Computed values

According to RPBE//rev-vdW-DF2, the reaction RuOF* → RuF* + O* on Ru(0001) (remark: this method puts whole depositions too far uphill) has a Δ_rE for separately adsorbed species of -0.69 eV.